First-principles data

LDA gives a B substitutional on N (site 2 of 4) in NbW₄CN₄ (No. 156) (1-in-16 replacement) a density of states within about 0.4 eV of the Fermi level of 0.364 states/eV per atom.

r²SCAN predicts that a neutral Pt-site vacancy in BaPtBi (No. 187) (supercell of 24 atoms) (remark: doubtful) has a density of states within about 0.4 eV of the Fermi level of 0.647 states/eV per atom.

LDA gives the (010) surface of V3S4 (C2/m) (7.9 Å film) (remark: not the ground state) a magnetic moment of 0.46 μB per atom.

WC predicts that Sn substituting for Ga (site 3 of 3) in InGa4Al3P8 (Pm) (1 in 8) (remark: doubtful: it includes the strain energy of another functional's geometry) has a substitution energy of 1.48 eV.